Simulation summary

Task: estimate the MACE-MPA-0 (machine-learned potential) result for InKSTe (space group Cc).
Answer: formation energy -0.81 eV/atom

Task: estimate the r2SCAN+D3(BJ) result for AlIn4P4As (space group Imm2) ((010) plane strained biaxially by +3%).
Answer: energy relative to the unstrained cell 19.29 meV/atom and mean in-plane stress, positive in tension 4.048 GPa

Q: What does GGA-PBEsol give for GaMnGe (space group P4/nmm) ((100) in-plane biaxial strain of -3.6%, no out-of-plane cell relaxation)?
A: The lowest optical phonon at the zone centre (negative if imaginary) is 104.2 cm⁻¹.

Q: What does Stillinger-Weber (force field) give for Zn3HgTe4 (space group Cm)?
A: The elastic Debye temperature is 190.6 K.

Task: estimate the r²SCAN result for W3FeV4 (space group Im-3m).
Answer: lowest optical phonon at the zone centre (negative if imaginary) 140.8 cm⁻¹

Q: What does GGA-PBEsol give for Fr2CuAgTiS4 (space group C222) (-1% uniaxial strain along [010])?
A: The volume is 25.9 Å³/atom.

Q: What does DFT-LDA give for lithium indium telluride (LiInTe2) (space group P-3m1) ([11-20] axis strained by +1.5%, remaining dimensions unchanged)?
A: The lowest optical phonon at the zone centre (negative if imaginary) is 88.08 cm⁻¹.

Task: estimate the r²SCAN result for Al3InP3As (space group Pmm2).
Answer: volume 22.3 Å³/atom